compound  method  remark  bond dissociation energy at 0 K [eV]
splitting of a free GeClI2 molecule into neutral GeI2 and Cl fragments  PBE0-D3(BJ)//ωB97X-D3(BJ)  not checked against measurements  2.30